ordered GeSe0.25S0.75 (P-1), Br replacing Se (Br_{Se}), ordered alloy | r2SCAN+rVV10 | distance from the Br atom to its nearest neighbour, Ge (charge +1) 2.65 Å | displacement of the Br atom from the lattice site (charge +1) 0.07 Å | distance from the Br atom to its nearest neighbour, Ge (charge 0) 2.65 Å | displacement of the Br atom from the lattice site (charge 0) 0.05 Å